rSCAN gives rhombohedral CoPdSi4 (R-3m) (-2% uniaxial strain along [0001]) (remark: doubtful: the average over energy may be far from the value at the Fermi level itself, and can even change the other way) a density of states N(E) averaged over approximately EF ± 0.4 eV of 0.206 states/eV per atom.